r2SCAN+U gives BaCr2O4 (Pmmn) (remark: without scattering by spins) a BTE-calculated LTC along the a axis at 300 K using r2SCAN+U of 18.46 W m-1 K-1, a lattice thermal conductivity along the b axis at 300 K (BTE, r2SCAN+U) of 7.79 W m-1 K-1, a κph ∥ c (300 K, BTE, r2SCAN with Hubbard U) of 19.96 W m-1 K-1, a lattice thermal conductivity along the most conductive direction at 300 K (BTE, r2SCAN+U) of 19.96 W m-1 K-1 and a κl,avg (300 K, isotopically pure, BTE, r²SCAN+U) of 15.78 W m-1 K-1.

r2SCAN gives BaTaO3 (#221) a spin polarization of the current (negative for minority spin) of 0.00 %, a min. plasma freq. over all directions of 4.89 eV, a max. eigenvalue of the ωp tensor of 4.89 eV, a ρλ figure of merit of 15.1 10⁻¹⁶ Ω m², a resistivity × electron MFP, best axis of 15.1 10⁻¹⁶ Ω m² and a ρλ along the worst axis of 15.1 10⁻¹⁶ Ω m².

HSE06 gives aluminum tetraoxycarbide (#36) a HSE06 lattice thermal conductivity in the a direction at 300 K from the phonon BTE of 60.58 W m-1 K-1, a HSE06 phonon thermal conductivity in the b direction at 300 K from Boltzmann transport theory of 37.91 W m-1 K-1, a phonon thermal conductivity along c at 300 K from Boltzmann transport calculations with the HSE06 hybrid functional of 47.16 W m-1 K-1, a cutoff MFP giving half of the total lattice thermal conductivity at 300 K by the BTE with the HSE06 hybrid functional of 204.1 nm, a mean lattice contribution to the thermal conductivity at 300 K with all elements monoisotopic (Boltzmann equation, HSE06) of 48.64 W m-1 K-1 and a HSE06-BTE ratio of four-phonon to total scattering for heat-conducting modes at T = 300 K of 3.2 %.

Boltzmann equation in the hybrid HSE06+D3 predicts that InGeSe (R-3m) (temperature: 300) has a mean phonon thermal conductivity at 300 K from Boltzmann transport with the HSE06 hybrid functional of 12.08 W m-1 K-1, a HSE06-BTE phonon thermal conductivity at 300 K, minimised over all directions of 2.76 W m-1 K-1, a max-to-min anisotropy ratio of the phonon thermal conductivity at 300 K from HSE06 BTE calculations of 6.07, a mean relative phonon linewidth at 300 K (BTE, HSE06) of 0.55 % and a κC/(κP + κC) at 300 K (phonon BTE, HSE06) of 0.34 %.

r2SCANh gives ZrSi2O6 (C2/c) a calculated lowest direct bandgap of 5.67 eV, a calculated density of 3.40 g cm⁻³ and an E_hull (compound itself excluded from the hull) of 85 meV/atom.

Meep, on r2SCAN with the gap of HSE06 predicts that Tl3GeTe3 (#2) has a flat-lens zone efficiency η under 365 nm illumination of 12.1 %.

r2SCAN, on the structure from r2SCANh, of the electrons alone, at long wavelengths gives tricalcium tungstate (#14) an index of refraction computed with r²SCAN of 2.009 and a r²SCAN-calculated refractive index anisotropy Δn of 0.038.

r2SCAN gives Lu3Pd4 (R-3) an atomic volume of 19 Å³ per atom.

HSE06 predicts that calcium nitride hydride (#227) has a calculated electronic band gap of 2.4 eV.

r2SCAN+rVV10 predicts that the (110) face of Ag2HgSiS4 (#31) has a surface energy σ of 0.3 J m⁻².

r2SCAN gives CdZn4Se5 (#82) a high-frequency dielectric constant ε∞ (r2SCAN) of 6.44.

r2SCAN's bands fitted to HSE06's (with spin-orbit coupling) predicts that Cd3BeS4 (#31) (temperature: 900, bands: hse06, carriers: holes, doping: 19) has a band gap used in the calculation (HSE06 with spin-orbit coupling) of 2.78 eV.

When Al4SiO8 (mullite, Pbam) is measured, the band gap is 7.7 eV (single crystal, 2:1-mullite). HSE06 gives Al4SiO8 (#12) a calculated lowest direct bandgap of 6.69 eV.

r2SCAN+rVV10, from the optical spectrum gives Sc3S2 (#166) an intraband plasma frequency of 2.68 eV.

r2SCAN gives Ag3TiSe4 (P-43m) a total magnetic moment per atom of 0.0 μ_B/atom.

HSE06 predicts that ErAgW2O8 (#12) (remark: 4f moments left out) has a total magnetic moment per atom of 0.0 μ_B/atom.

r2SCAN+U predicts that Mg2FeO4 (#65) has a modulus of elasticity in shear of 93 GPa and a Young's modulus of 228 GPa.

r2SCAN predicts that the (10-11) face of CaLu2Co9 (#166) has an E_vac − EF of 3.0 eV.

r2SCAN gives LiTbSb2 (P4/nmm) a bulk elastic modulus of 55 GPa.

r2SCAN gives Co3Pd8 (C2/m) a heat of formation of 0.0 eV per atom.

Meep, on r2SCAN predicts that Ni5B2 (#15) has a wire-grid extinction ratio (ER) at λ = 365 nm of 24.8 dB and a pass-axis transmittance of the wire grid at 365 nm of 65 %.

derived from displacements and Berry phases for the dielectric response (r2SCAN+U) gives Magnéli phase V6O11 a wavenumber of the lowest infrared-active vibration of 124 1/cm.

r2SCAN+rVV10 gives La3NiCl3 (#214) a total magnetic moment per atom of 0.0 μ_B/atom.

r2SCAN predicts that the (121) surface of Sr2InTaO6 (I4/m) has a surface energy σ of 1.4 J m⁻².